DFT results

Within DFT-r2SCAN, vacancy-assisted Os migration in Ta2AlC [P6_3/mmc, no. 194] (on the Al sublattice, in a pair with one Al vacancy) is found to have a magnetic moment of Os (in the lowest state) of 0 μB, a relaxation volume (in the lowest state) of 2.0 Å³, a shortest Os-Al distance (in the lowest state) of 2.56 Å and a shortest Os-Ta distance (in the lowest state) of 2.70 Å.